At the DD-r2SCAN + one-dimensional multiphonon theory with HSE06 coupling level, a gold-on-aluminum substitution in wurtzite aluminum nitride (P63mc) (net spin moment: 3 μB for charge +1, 2 μB for charge 0) (remark: other routes probably dominate; depends on where the coupling is taken; such values missed their lab check badly, and real capture can be far faster) shows a direct multiphonon-emission cross section for valence-band hole capture at 300 K, q = 0 of 7.4e-21 cm².